La-Pt-Al compound La3Pt4Al4 (space group Immm) by r2SCAN → La 5d PDOS at EF (states/eV/La atom) 0.65, La 4f PDOS at EF (states/eV/La atom) 0.071, Pt 5d PDOS at EF (states/eV/Pt atom) 0.13, Al 3p PDOS at EF (states/eV/Al atom) 0.34
lanthanum tin silicide (La8Sn2Si) (space group C2/m) by r2SCAN → La 5d PDOS at EF (states/eV/La atom) 1.09, La 4f PDOS at EF (states/eV/La atom) 0.12, Sn 5s PDOS at EF (states/eV/Sn atom) 0.023, Sn 5p PDOS at EF (states/eV/Sn atom) 0.18, Si 3p PDOS at EF (states/eV/Si atom) 0.21
Ag-Ga compound Ag5Ga3 (space group P-4m2) by r2SCAN → Ag 4d PDOS at EF (states/eV/Ag atom) 0.055, Ga 4s PDOS at EF (states/eV/Ga atom) 0.12, Ga 4p PDOS at EF (states/eV/Ga atom) 0.39
yttrium nickel platinum germanide (Y2Ni3PtGe4) (space group P-4m2) by r2SCAN → Y 4d PDOS at EF (states/eV/Y atom) 0.50, Ni 3d PDOS at EF (states/eV/Ni atom) 0.47, Pt 5d PDOS at EF (states/eV/Pt atom) 0.34, Ge 4s PDOS at EF (states/eV/Ge atom) 0.040, Ge 4p PDOS at EF (states/eV/Ge atom) 0.26
Hf-Ti compound Hf4Ti3 (space group P63/m) by r2SCAN → Hf 5d PDOS at EF (states/eV/Hf atom) 0.66, Ti 3d PDOS at EF (states/eV/Ti atom) 0.91
SrCaPd2In4 (space group Amm2) by r2SCAN → Sr 4d PDOS at EF (states/eV/Sr atom) 0.29, Ca 3d PDOS at EF (states/eV/Ca atom) 0.25, Pd 4d PDOS at EF (states/eV/Pd atom) 0.15, In 5s PDOS at EF (states/eV/In atom) 0.055, In 5p PDOS at EF (states/eV/In atom) 0.39
Sc-Cu-Ag compound Sc2CuAg (space group P4/mmm) by r2SCAN → Sc 3d PDOS at EF (states/eV/Sc atom) 0.83, Cu 3d PDOS at EF (states/eV/Cu atom) 0.12, Ag 4d PDOS at EF (states/eV/Ag atom) 0.054
Sc2ZrRu (space group Immm) by r2SCAN → Sc 3d PDOS at EF (states/eV/Sc atom) 0.68, Zr 4d PDOS at EF (states/eV/Zr atom) 0.59, Ru 4d PDOS at EF (states/eV/Ru atom) 0.22
Nb-Ni-Sn compound NbNiSn (space group F-43m) by r2SCAN → Nb 4d PDOS at EF (states/eV/Nb atom) 2.20, Ni 3d PDOS at EF (states/eV/Ni atom) 0.90, Sn 5s PDOS at EF (states/eV/Sn atom) 0.017, Sn 5p PDOS at EF (states/eV/Sn atom) 0.18
Ti4ZnInC2 (space group P-6m2) by r2SCAN → Ti 3d PDOS at EF (states/eV/Ti atom) 0.76, Zn 3d PDOS at EF (states/eV/Zn atom) 0.016, In 5s PDOS at EF (states/eV/In atom) 0.031, In 5p PDOS at EF (states/eV/In atom) 0.15, C 2p PDOS at EF (states/eV/C atom) 0.060
palladium copper selenide (Pd6CuSe2) (space group Fmmm) by r2SCAN → Pd 4d PDOS at EF (states/eV/Pd atom) 0.32, Cu 3d PDOS at EF (states/eV/Cu atom) 0.21, Se 4p PDOS at EF (states/eV/Se atom) 0.45
Y-Ru-Zn compound Y6Ru5Zn (space group Immm) by r2SCAN → Y 4d PDOS at EF (states/eV/Y atom) 0.39, Ru 4d PDOS at EF (states/eV/Ru atom) 0.42, Zn 3d PDOS at EF (states/eV/Zn atom) 0.011
lanthanum iridium phosphide (La3Ir4P4) (space group Immm) by r2SCAN → La 5d PDOS at EF (states/eV/La atom) 0.44, La 4f PDOS at EF (states/eV/La atom) 0.062, Ir 5d PDOS at EF (states/eV/Ir atom) 0.28, P 3p PDOS at EF (states/eV/P atom) 0.16
W-Mo compound WMo2 (space group P-3m1) by r2SCAN → W 5d PDOS at EF (states/eV/W atom) 0.39, Mo 4d PDOS at EF (states/eV/Mo atom) 0.44
niobium aluminum boride (NbAlB4) (space group P6/mmm) by r2SCAN → Nb 4d PDOS at EF (states/eV/Nb atom) 0.42, Al 3p PDOS at EF (states/eV/Al atom) 0.020, B 2p PDOS at EF (states/eV/B atom) 0.048
Yb-Ni-Ga compound YbNi3Ga2 (space group P6/mmm) by r2SCAN → Yb 5d PDOS at EF (states/eV/Yb atom) 0.19, Yb 4f PDOS at EF (states/eV/Yb atom) 3.52, Ni 3d PDOS at EF (states/eV/Ni atom) 0.30, Ga 4s PDOS at EF (states/eV/Ga atom) 0.024, Ga 4p PDOS at EF (states/eV/Ga atom) 0.25
RuPtZnAl (space group F-43m) by r2SCAN → Ru 4d PDOS at EF (states/eV/Ru atom) 0.62, Pt 5d PDOS at EF (states/eV/Pt atom) 0.14, Zn 3d PDOS at EF (states/eV/Zn atom) 0.017, Al 3p PDOS at EF (states/eV/Al atom) 0.14
V12Si3As (space group Pmmm) by r2SCAN → V 3d PDOS at EF (states/eV/V atom) 1.42, Si 3p PDOS at EF (states/eV/Si atom) 0.16, As 4s PDOS at EF (states/eV/As atom) 0.012, As 4p PDOS at EF (states/eV/As atom) 0.082
Y5GeP4 (space group I4/m) by r2SCAN → Y 4d PDOS at EF (states/eV/Y atom) 0.26, Ge 4s PDOS at EF (states/eV/Ge atom) 0.005, Ge 4p PDOS at EF (states/eV/Ge atom) 1.37, P 3p PDOS at EF (states/eV/P atom) 0.23
Ta2Cr4C3As3 (space group C2/c) by r2SCAN → Ta 5d PDOS at EF (states/eV/Ta atom) 0.78, Cr 3d PDOS at EF (states/eV/Cr atom) 0.75, C 2p PDOS at EF (states/eV/C atom) 0.13, As 4s PDOS at EF (states/eV/As atom) 0.015, As 4p PDOS at EF (states/eV/As atom) 0.21
platinum chromium telluride (PtCrTe4) (space group P2/m) by r²SCAN+rVV10 → Pt 5d PDOS at EF (states/eV/Pt atom) 0.12, Cr 3d PDOS at EF (states/eV/Cr atom) 0.17, Te 5s PDOS at EF (states/eV/Te atom) 0.009, Te 5p PDOS at EF (states/eV/Te atom) 0.38
lanthanum iridium antimonide (LaIrSb2) (space group Cmmm) by r²SCAN+rVV10 → La 5d PDOS at EF (states/eV/La atom) 0.11, La 4f PDOS at EF (states/eV/La atom) 0.028, Ir 5d PDOS at EF (states/eV/Ir atom) 0.071, Sb 5s PDOS at EF (states/eV/Sb atom) 0.015, Sb 5p PDOS at EF (states/eV/Sb atom) 0.089
Mg-Ag-Au compound Mg2Ag3Au4 (space group C2/m) by r2SCAN → Ag 4d PDOS at EF (states/eV/Ag atom) 0.035, Au 5d PDOS at EF (states/eV/Au atom) 0.052
Ca-Pt-Zn compound Ca3Pt2Zn3 (space group Pnma) by r2SCAN → Ca 3d PDOS at EF (states/eV/Ca atom) 0.35, Pt 5d PDOS at EF (states/eV/Pt atom) 0.13, Zn 3d PDOS at EF (states/eV/Zn atom) 0.005